Computed values

Q: What does HSE06 give for Zr2MnZn (P4/mmm) (at 2.5 GPa)?
A: The mean atomic volume is 17.0 Å3/atom.